Simulation summary

At the RPBE//rev-vdW-DF2 level, the bond-breaking step that turns adsorbed CH3N(C)CH2CH2N(CH3)CH3 into adsorbed CH3N(C)CH2CH2N(CH2)CH3 plus hydrogen adatom on Al/Ni-terminated NiAl(110) shows an intrinsic activation energy of the surface step, from the adsorbed reactant of 1.69 eV. At the optB88-vdW//rev-vdW-DF2 level, the surface reaction Al(CH3)3Cl_ads → Al(CH3)2Cl_ads + CH3_ads at the Al/Ir-terminated (110) surface of IrAl (remark: the same calculation in rev-vdW-DF2 missed its lab check) shows an intrinsic activation energy of the surface step, from the adsorbed reactant of 0.06 eV.